First-principles data

According to PBEsol against the same structure, trigonal RbBiO3 (space group P3) (compare: structure) has a PBEsol total energy minus that of the lower structure in the attempt's report of 26 meV per atom. At the PBEsol against the same structure level, orthorhombic BaTiO3 (space group Cmc21) (compare: structure) shows a PBEsol total energy minus that of the lower structure in the attempt's report of 39 meV per atom. According to PBEsol against the same structure, rhombohedral Y2O3 (space group R-3c) (compare: structure) has a PBEsol total energy minus that of the lower structure in the attempt's report of 51 meV per atom. According to PBEsol against the same structure, rock-salt InN (compare: structure) has a PBEsol total energy minus that of the lower structure in the attempt's report of 166 meV per atom. At the PBEsol against the same structure level, cubic Na2CrO4 (space group Fd-3m) (compare: structure) shows a PBEsol total energy minus that of the lower structure in the attempt's report of 36 meV per atom. At the PBEsol against the same structure level, ZnAl2Se4 (space group Amm2) (compare: structure) shows a PBEsol total energy minus that of the lower structure in the attempt's report of 42 meV per atom. At the PBEsol against the same structure level, anticotunnite Na2S (compare: structure) shows a PBEsol total energy minus that of the lower structure in the attempt's report of 29 meV per atom. According to PBEsol against the same structure, B20 RhSi (space group P213) (compare: structure) has a PBEsol total energy minus that of the lower structure in the attempt's report of 2 meV per atom. According to PBEsol against the same structure, hexagonal KCdAs (space group P63/mmc) (compare: structure) has a PBEsol total energy minus that of the lower structure in the attempt's report of 33 meV per atom.